Calculated properties

1. Zn3InAlS6 [R3m], fixed Zn3GaAlS6 cell: r²SCAN+D3(BJ)-ATM computed bandgap energy 0.5 eV
2. Cs2Al2As2S [C2/m]: TM average electron effective mass 0.38 m0
3. Ba2MgCd3Ge4 [C222]: PET-OMAD-S (machine-learned potential) atomic volume 24 Å³/atom
4. Ga6N5As [P31m]: GAM hole effective mass (harmonic mean over directions) 0.305 m0
5. Rb2IBrF2 [Cmcm]: PET-MAD-S 1.6 (machine-learned potential) atomic volume 28 Å³/atom
6. Y6Zn3AlGa2 [Immm], ε_[001] = +1.2%, uniaxial: r2SCAN atomic volume 23 Å³/atom
7. Mg2AgZn3 [R-3m]: r2SCAN formation energy per atom -0.2 eV per atom
8. ScHfN2 [R-3m]: r2SCAN formation energy per atom -2.1 eV per atom
9. beryllium selenide [P4/nmm]: HISS computed smallest valence-to-conduction band gap at the same k-point 3.941 eV; vs measured: BeSe (zincblende, F-43m): smallest direct gap = 5.5 eV (direct gap at zone centre)
10. blue gold (AuIn2), ε_[111] = -1.6%, uniaxial: PET-OMAD-S (machine-learned potential) lowest ω_opt(Γ) (< 0 if imaginary) 116.4 cm⁻¹
11. InCu3O2 [R-3m], P = 10 GPa: MACE-MPA-0 (machine-learned potential) (remark: doubtful: it relaxed to a cell whose proportions differ from the given one's by over 8%) atomic volume 14 Å³/atom
12. orthorhombic magnesium metasilicate perovskite: PBEsol formation energy per atom -2.7 eV per atom; vs measured: formation enthalpy = -1445.1 kJ/mol (perovskite (orthorhombic), 298 K)